thallium molybdenum purple bronze (TlMo6O17) was studied in r2SCAN+U, where its E_f equals -1.89 eV/atom. orthorhombic La-Ni-Rh compound La2NiRh2 (Immm) was studied in r2SCAN meta-GGA, where its E_f equals -0.59 eV/atom. Hf3FePt12 (P4/mmm) was studied in r2SCAN meta-GGA, where its E_f equals -0.94 eV/atom. Within r2SCAN meta-GGA, monoclinic Ag3(PF6)Cl2 (C2/m) is found to have an E_f of -1.85 eV/atom. orthorhombic U4As3N4 (Amm2) was studied in r2SCAN meta-GGA, where its E_f equals -1.45 eV/atom. monoclinic Cs2SiTe4 (C2/m) was studied in r2SCAN+rVV10, where its E_f equals -0.75 eV/atom. Within r2SCAN+rVV10, orthorhombic RbIO2Cl2 (Cmcm) is found to have an E_f of -0.92 eV/atom. Within r2SCAN+rVV10, monoclinic K2PdBr4F2 (C2/m) is found to have an E_f of -1.48 eV/atom. orthorhombic Sr-Ir-In compound Sr3Ir2In2 (Pbcm) was studied in r2SCAN meta-GGA, where its E_f equals -0.44 eV/atom. monoclinic CsNaCdCl4 (cesium sodium cadmium chloride) (P21/m) was studied in r2SCAN+rVV10, where its E_f equals -1.85 eV/atom. SrNb2As2 (I4/mmm) was studied in r2SCAN meta-GGA, where its E_f equals -0.86 eV/atom. Within r2SCAN+rVV10, triclinic C2H16N2Na4O16P4Zn (P-1) is found to have an E_f of -1.44 eV/atom.